{"compound": "bare ruthenium(0001)", "system": "reaction [C4H10O3P]H* + Hf(OtBu)4 → [C4H10O3P]Hf(OtBu)3* + tBuOH (Hf(OtBu)4 = tetrakis(tert-butoxo)hafnium) at a full inhibitor layer of butylphosphonic acid (bound by BuPO3H2 → PC4H10O3* + ½ H2; 5.7 per nm²), 1.57 nm² periodic slab, gas held at 10 Pa", "method": "transition-state theory on optB88-vdW//r2SCAN+rVV10", "remark": "not checked against measurements; from a constrained structure, not a true saddle; its electronic state is in doubt; the reference layer relaxed to a lower form; with estimated vibrations", "Arrhenius activation energy of the reaction from the adsorbed state at 250 °C [eV]": 4.86, "decadic logarithm of the rate coefficient in s⁻¹ for reaction out of the adsorbed state at 250 °C": -35.1, "log10 of the reactive uptake coefficient at 250 °C": -45.3}